Calculated properties

Sr2FeNbO6 in Fm-3m by r2SCAN+U -> effective mass of electrons 2.10 m_0
Ba$_{2}$AgZn in P4/mmm by DFT-r2SCAN -> imaginary dielectric function ε$_{2}$ (interband only) at 0.5 eV 29, imaginary dielectric function ε$_{2}$ (interband only) at 0.75 eV 17, imaginary dielectric function ε$_{2}$ (interband only) at 1 eV 12, imaginary dielectric function ε$_{2}$ (interband only) at 1.25 eV 15, imaginary dielectric function ε$_{2}$ (interband only) at 1.5 eV 9.7, imaginary dielectric function ε$_{2}$ (interband only) at 2 eV 5.2
La$_{2}$RuGe in P2$_{1}$/m by DFT-r2SCAN -> imaginary dielectric function ε$_{2}$ (interband only) at 0.5 eV 76, imaginary dielectric function ε$_{2}$ (interband only) at 0.75 eV 49, imaginary dielectric function ε$_{2}$ (interband only) at 1 eV 38, imaginary dielectric function ε$_{2}$ (interband only) at 1.25 eV 29, imaginary dielectric function ε$_{2}$ (interband only) at 1.5 eV 23, imaginary dielectric function ε$_{2}$ (interband only) at 2 eV 18
Ba$_{4}$MgAg in P4/mmm by DFT-r2SCAN -> mean Bader charge on barium atoms 0.69 e, mean Bader charge on magnesium atoms -1.25 e, mean Bader charge on silver atoms -1.51 e